Calculated properties

| crystal | case | functional | remark | result |
|---|---|---|---|---|
| 4H-SiC(0001) surface with one OH on every topmost Si atom, after substitution of F for 6.1 OH per nm² | 0.98 nm² surface cell | HSE06//r2SCAN+rVV10 | on the hexagonally stacked one of this polytype's two terraces; r2SCAN+rVV10 missed its lab check on level shifts; the starting surface has a lower form | HOMO level of the slab's upper half relative to vacuum -7.35 eV; conduction band minimum of the slab's upper half relative to vacuum -3.83 eV |
| amorphous Si$_3$N$_4$ film surface with NH$_2$ and NH site densities of 4.3 and 4.3 nm⁻², respectively | reaction C2F3O2* + H2 → CF3COOH + H* at a full inhibitor layer of CF3COOH (bound by CF3COOH + NH2* → C2O2F3* + NH3; 3.4 per nm²), 1.16 nm² supercell | rev-vdW-DF2//r2SCAN+rVV10 | r2SCAN+rVV10 missed its lab check on layers' densities and losses; its edge-sharing tetrahedra may be unusually reactive; one patch of a glass that a learned potential made; the slab has a lower form | activation barrier from the adsorbed state 1.92 eV; TS energy relative to separated reactants 1.80 eV; energy of the adsorbed products relative to the separated reactants 0.20 eV; overall reaction energy, separated reactants to separated products 0.99 eV; E$_{des}$ of the gaseous product 0.79 eV |